Computed values

Task: estimate the ωB97X-D3(BJ) result for gaseous NbOBr3 (name: tribromooxoniobium).
Answer: Hirshfeld charge on Nb 0.72 e, Hirshfeld charge on O -0.33 e and Hirshfeld (stockholder) charge of each Br atom -0.13 e

Q: What does HSE06 on r2SCAN geometries give for an In atom (bonded to 5 O at 2.03 to 2.38 Å) in amorphous indium gallium zinc oxide with an atomic ratio of In:Ga:Zn = 3:1:1 (quenched structure 1, no defects) (remark: such values missed their lab check, which had only other elements; a learned potential made the glass; the sign means little, as η is near 1)?
A: The ¹¹⁵In NMR quadrupolar coupling parameter C_Q is -116 MHz.

Q: What does HISS give for the H-Sc pair (H_{i}–Sc_{Hf}) in m-hafnia (spin-polarized, total moment 1 μB at charge state -1 and 0 μB at charge state -2) (remark: one charge is never the lowest (negative U); the pair isn't bound at some charges; one vibration describes it poorly; the host also self-traps holes; such values missed their lab check)?
A: The photoluminescence linewidth at 0 K for recombination of a valence-band hole with the defect in charge state -2 is 0.54 eV.

Task: estimate the PBE0-D3(BJ)//ωB97X-D3(BJ) result for the gas-phase dissociative ionization e⁻ + BCl2(Me-amd) → BCl2 + Me-amd⁺ (rearranged) + 2 e⁻ (Me-amd: N,N'-dimethylacetamidinato) (remark: not checked against measurements).
Answer: E_th (thermochemical, 0 K) 13.44 eV

Q: What does r2SCAN ΔSCF on HSE06 geometries give for a Si atom (bonded to 3 O at 1.62 to 1.63 Å and 1 Si at 2.55 Å; 1.3 Å from the defect's centre; 5.3 Å into the amorphous SiO2 from the interface) at an O vacancy (charge 0; 5.5 Å into the amorphous SiO2 from the interface) in a stack of SiO2 on Si(110) (remark: atoms' shifts narrowly missed their lab check; one small model of the interface; the frozen core made Si's shifts 12% too large in test molecules; includes this model's interface dipole)?
A: The silicon 2p core-electron binding energy relative to its average inside the Si with the defect absent is 3.57 eV.

Task: estimate the DFT-HSE06 result for the N-Cl pair (N_{S}–Cl_{S}) in tungstenite (tungsten disulfide) (space group P63/mmc, #194) (2H polytype, at the measured lattice, charge 0, C3v symmetry, local vibrational mode: the highest of 3, 2-fold degenerate).
Answer: harmonic frequency ω 635 1/cm

Q: What does RPBE//rev-vdW-DF2 give for Al(Me-amd) adsorbed on Rh(111) (Me-amd: N,N'-dimethylacetamidinate) (remark: the same calculation in rev-vdW-DF2 missed its lab check)?
A: The E_form using solid Al and CH4, NH3 and H2 gases as references is 3.04 eV.

Q: What does DFT-r2SCAN give for ruthenium aluminide (RuAl) (space group Pm-3m, #221) (relaxed (110)[001] shear, constant hydrostatic P = 4 GPa, stress and strain measured from the pressurized state) (remark: run without spin, though a magnetic state lies lower at the highest stress; past the first instability in r2SCAN)?
A: The shear stress based on instantaneous area at a shear strain γ of 21% is 20.0 GPa, the shear stress based on instantaneous area at a shear strain γ of 24.5% is 20.0 GPa, the shear stress based on instantaneous area at a shear strain γ of 28% is 19.7 GPa and the shear stress based on instantaneous area at a shear strain γ of 31.5% is 19.4 GPa.

Q: What does r2SCAN ΔSCF give for a Ga atom (neighbours O at 1.80, 1.82, 1.86 and 2.00 Å; nearest metal Ga at 3.02 Å; 2.46 Å from the defect) at interstitial H (charge +1; as a hydroxyl; nearest metals Ga at 2.5 Å, Ga at 2.6 Å, In at 2.9 Å, In at 3.3 Å and Zn at 3.5 Å) in amorphous indium gallium zinc oxide with an atomic ratio of In:Ga:Zn = 1:3:2 (remark: not checked against measurements; a learned potential made the glass; without the cell's charged background, about 0.2 eV higher per unit of positive charge)?
A: The Ga 2p core-level binding energy shift relative to the Ga average in the defect-free film is 0.59 eV.

Q: What does TASK on r2SCAN geometries give for heavily gallium-doped Si3Ge (P-4m2) with 12.5% germanium-site substitution (1.5×10²¹ cm⁻³) (ordered alloy, neutral dopants in a periodic supercell, undoped r2SCAN lattice parameters, without SOC) (remark: not checked against measurements)?
A: The ε_v − ε_F for the undoped host with a jellium background at matched hole concentration is 0.478 eV.

Q: What does r2SCAN with semicore states give for an O atom (bonded to 2 In and 2 Zn at 1.95 to 2.16 Å) in a-In-Zn-O (cation ratio In:Zn = 5:1) (quenched structure 2, no defects) (remark: such values missed their lab check; a learned potential made the glass)?
A: The C_Q(¹⁷O) is -3.52 MHz.

Task: estimate the RPBE//rev-vdW-DF2 result for the reaction SiF3* → SiF2* + F* on Si-terminated tetragonal MoSi2(112) (remark: not checked against measurements).
Answer: ΔE of reaction with adsorbates at infinite separation 0.19 eV

Task: estimate the DFT-HSE06 result for ZrO2 (polar orthorhombic Pca2₁) doped with Sr on 6.25% of the cation sublattice and charge-balanced by vacancies on 3.12% of O sites (mechanically free, single Zr30Sr2O62 SQS, monodomain, long axis as 1, polarization as 3, sign of P taken from the fluorite reference) (remark: not checked against measurements).
Answer: C44 82 GPa, C55 63 GPa and C66 92 GPa

Q: What does HSE06+rVV10 on r2SCAN+rVV10 geometries give for one Ir atom on free-standing pristine graphene, at 6% biaxial tension (remark: the same calculation in r2SCAN+rVV10 missed its lab check)?
A: The binding energy at the most stable site, relative to the free atom (positive = bound) is 1.77 eV and the energy of the transition state for crossing the sheet, with the free atom as zero is 0.72 eV.

Task: estimate the rev-vdW-DF2 on r2SCAN+rVV10 geometries result for one Ti atom on free-standing monolayer 1T-TiS2 with two S vacancies, one in each face and as close as they can be (remark: not checked against measurements; the empty opening is metastable).
Answer: trans-sheet penetration energy barrier measured from the deepest adsorption or binding site 0.97 eV

Q: What does HSE06-D3(BJ)//r2SCAN+rVV10 give for the reaction Cl* + H* → HCl(g) (recombinative desorption) at the two atoms of one dimer (Si-Cl and Si-H) on otherwise clean Si(001)-2×1, with one Sn atom just under the site (2.36 nm² cell) (remark: not checked against measurements)?
A: The ΔE_rxn (separated products) is 2.79 eV, the energy change of reaction up to the adsorbed products is 2.48 eV and the product desorption energy is 0.31 eV.